DFT results

| formula | symmetry | method | resistivity times mean free path along worst axis [×10⁻¹⁶ Ω m²] | spin polarisation of current [%] |
|---|---|---|---|---|
| tetragonal Sr₃LaMn₄O₁₂ | P4̄2m | r2SCAN+U | 48.9 | 100 |